Simulation summary

Co7Ni (I4/mmm), on the lattice of Co7Ir / DFT (r2SCAN) / average nearest-neighbor distance: 2.456 Å / avg. NN distance at the Ni site (14 neighbors): 2.637 Å
CoPd₃ (Pmmn), magnetic moments in a 90° spiral / DFT (PBEsol) / average nearest-neighbor distance: 2.656 Å
Ag₆AsPO₈ (R3), under biaxial strain of -4.5% in the (101̄0) plane, other dimensions fixed / DFT (r2SCAN) / average nearest-neighbor distance: 1.841 Å / distance from silver to the closest atom in its first coordination shell: 2.167 Å / largest Ag–ligand distance in the first coordination shell: 2.464 Å
BaNiS3 (P63/mmc), on the lattice of BaPdS3 / DFT (r2SCAN) / average nearest-neighbor distance: 2.513 Å / avg. NN distance at the Ni site (6 neighbors): 2.305 Å
MnPtCo₃Ni₃ (Amm2), under biaxial strain of +1.5% in the (010) plane, other dimensions fixed / DFT (PBEsol) / average nearest-neighbor distance: 2.501 Å / distance from manganese to the closest atom in its first coordination shell: 2.502 Å / largest Mn–ligand distance in the first coordination shell: 2.636 Å
Sr2ZrHfO6 (Fm-3m), on the lattice of Sr2ZrTiO6 / DFT (r2SCAN) / average nearest-neighbor distance: 2.175 Å / avg. NN distance at the Hf site (6 neighbors): 2.006 Å
Fe₁₃Ge₃ (Pm3̄m), +1.5% strain along the [110] axis, no transverse cell relaxation / DFT (r2SCAN) / average nearest-neighbor distance: 2.482 Å / distance from iron to the closest atom in its first coordination shell: 2.453 Å / largest Fe–ligand distance in the first coordination shell: 2.572 Å
MgHgO₂ (Pmmn), keeping the MgCdO₂ lattice / DFT (r2SCAN) / average nearest-neighbor distance: 2.106 Å / avg. NN distance at the Hg site (6 neighbors): 2.378 Å
Ga₄AlInN₆ (Cmmm), +1.6% strain along the [001] axis, no transverse cell relaxation / hybrid DFT (HSE06) / average nearest-neighbor distance: 2.072 Å / distance from gallium to the closest atom in its first coordination shell: 1.996 Å / largest Ga–ligand distance in the first coordination shell: 2.178 Å
purple plague (AuAl2) (Fm-3m), +2% uniaxial strain along [110], other dimensions held / DFT (r2SCAN) / average nearest-neighbor distance: 2.612 Å / distance from aluminum to the closest atom in its first coordination shell: 2.612 Å / largest Al–ligand distance in the first coordination shell: 2.624 Å
Pb7SnS6Se2 (C2/m), -1.5% biaxial strain in the (100) plane, other dimensions held / hybrid DFT (HSE06) / average nearest-neighbor distance: 2.940 Å / distance from selenium to the closest atom in its first coordination shell: 3.013 Å / largest Se–ligand distance in the first coordination shell: 3.038 Å
lithium hexafluorostannate (R3), keeping the Li₂PbF₆ lattice / DFT (PBEsol) (remark: doubtful) / average nearest-neighbor distance: 2.007 Å